Calculated properties

Compound  Symmetry  System  Theory  Calculated minimum direct band gap [eV]
rhombohedral CsGeCl3  R3m  +0.75% uniaxial strain along [1-100]  HSE06@PBE  2.804